Computed values

DFT-LDA run on tetragonal perovskite SRO (space group I4/mcm), [110] axis strained uniaxially by +2.4% finished: net magnetic moment = 0.10 μB per atom [experiment: unstrained SrRuO3 (GdFeO3-type orthorhombic perovskite, Pnma): saturation moment per atom 0.32 μB (approximate)]